Simulation summary

YPdGa2 in Cmcm, (010) surface, 5.0 Å film by vdW-DF2 → density of states N(E) averaged over approximately E$_{F}$ ± 0.2 eV 0.777 states/eV per atom
ZrCo2P2 in I4/mmm by r2SCAN → density of states N(E) averaged over approximately E$_{F}$ ± 0.2 eV 0.324 states/eV per atom, spin polarization near the Fermi level -10.57 %, largest local spin magnetic moment μ$_{spin}$ 0.652 μ_B
BaMg$_{5}$Pt$_{2}$ in Immm, No. 71 by PBEsol → density of states N(E) averaged over approximately E$_{F}$ ± 0.2 eV 0.531 states/eV per atom, Hill-averaged shear modulus G$_{H}$ 22.90 GPa, VRH Young's modulus 59.20 GPa, Poisson's ratio ν$_{H}$ in the Hill approximation 0.292, polycrystalline longitudinal elastic wave velocity v$_{l}$ 3.654 km s⁻¹, shear sound speed (polycrystalline) 1.979 km s⁻¹
Ti$_{6}$GeSi$_{2}$(10$\bar{1}$0) surface in P$\bar{6}$2m, No. 189, 5.9 Å slab by r2SCAN → density of states N(E) averaged over approximately E$_{F}$ ± 0.2 eV 1.452 states/eV per atom
HfRhGe(10$\bar{1}$0) surface in P$\bar{6}$2m, No. 189, 17.0 Å slab by HSE06 → density of states N(E) averaged over approximately E$_{F}$ ± 0.2 eV 0.434 states/eV per atom
U2TlSe6 in Immm, (100) surface, 7.8 Å film by PBEsol → density of states N(E) averaged over approximately E$_{F}$ ± 0.2 eV 1.506 states/eV per atom, spin polarization near the Fermi level 93.07 %, largest local spin magnetic moment μ$_{spin}$ 2.095 μ_B
Ti$_{8}$Nb(110) surface in I4/mmm, No. 139, 6.1 Å slab by vdW-DF3-opt1 → density of states N(E) averaged over approximately E$_{F}$ ± 0.2 eV 2.098 states/eV per atom
Ti$_{4}$Fe$_{5}$Al in P4/mmm, No. 123 by r2SCAN → density of states N(E) averaged over approximately E$_{F}$ ± 0.2 eV 0.303 states/eV per atom
IrPtNi3Al5 in P4mm, (110) surface, 8.2 Å film by HSE06 → density of states N(E) averaged over approximately E$_{F}$ ± 0.2 eV 0.330 states/eV per atom
MgHfSb(001) surface in P4/nmm, No. 129, 22.0 Å slab by HSE12 → density of states N(E) averaged over approximately E$_{F}$ ± 0.2 eV 0.210 states/eV per atom
BaMg$_{2}$Si$_{2}$(100) surface in I4/mmm, No. 139, 6.9 Å slab by vdW-DF-cx → density of states N(E) averaged over approximately E$_{F}$ ± 0.2 eV 0.474 states/eV per atom
Pt3Ga in I4/mcm, (101) surface, 11.2 Å film by r2SCAN → density of states N(E) averaged over approximately E$_{F}$ ± 0.2 eV 0.596 states/eV per atom